First-principles data

monoclinic zirconia (space group #14), N_O–F_O, charge +1, spin 1/2, on the O site with 3 Zr at a mean 2.09 Å and the O site with 3 Zr at a mean 2.09 Å, about C1 symmetry, nucleus: F with 3 Zr at 2.17 to 2.35 Å, part of the defect, 2.6 Å from the atom with the most spin; HSE06 (remark: this charge is never the stable one; in a test radical the isotropic part was over 25% off the all-electron value); smallest-magnitude principal value of the ¹⁹F hyperfine tensor -4.04 MHz; principal value of A(¹⁹F) with the second-largest magnitude -5.54 MHz; principal fluorine-19 hyperfine coupling of greatest magnitude -12.6 MHz; core-polarization contribution to the isotropic ¹⁹F hyperfine constant -0.48 MHz
bixbyite In2O3 (space group Ia-3), Mo on In's site next to interstitial F, charge +1, spin 1/2, on the In site with 6 O at a mean 2.19 Å, about C1 symmetry, nucleus: F with 1 Mo at 2.07 Å, 2 In at 2.21 to 2.37 Å and 2 O at 2.30 to 2.36 Å, part of the defect, 2.07 Å from the atom with the most spin; HSE06 (remark: in a test radical the isotropic part was over 25% off the all-electron value); smallest-magnitude principal value of the ¹⁹F hyperfine tensor -6.75 MHz; principal value of A(¹⁹F) with the second-largest magnitude -20.8 MHz; principal fluorine-19 hyperfine coupling of greatest magnitude 51.1 MHz; core-polarization contribution to the isotropic ¹⁹F hyperfine constant -5.07 MHz